DFT results

According to DFT-PBEsol, Pb5Si2C3 in #8 has an avg. 1NN shell distance (Pb site) of 2.947 Å.

At the DFT-PBE level, ordered PbS0.5Te0.5 in #6 shows an avg. 1NN shell distance (Pb site) of 2.837 Å.

At the rVV10 level, Pb4NF4Cl in #8 shows an avg. 1NN shell distance (Pb site) of 2.377 Å.

According to DFT-PBEsol, Pb2TeSeO6 in #6 has an avg. 1NN shell distance (Pb site) of 2.734 Å.

According to DFT-PBE, PbSi3C2Ge2 in Pm has an avg. 1NN shell distance (Pb site) of 2.509 Å.

At the DFT-r2SCAN level, PbSi2CGe2 in Cm shows an avg. 1NN shell distance (Pb site) of 2.854 Å.

At the DFT-PBE level, Pb3SSeTe in #8 shows an avg. 1NN shell distance (Pb site) of 3.071 Å.

At the DFT-PBE level, SnPb6SeTe6 in #160 (remark: doubtful: the result may have an error that comes from the set-up or the analysis) shows an avg. 1NN shell distance (Pb site) of 3.236 Å.